Calculated properties

We ran HSE06@PBE on Ruddlesden–Popper Li2SrNb2O7 [I4/mmm] (+1% biaxial strain in the (001) plane) and found that its computed VBM–CBM gap is 3.5 eV.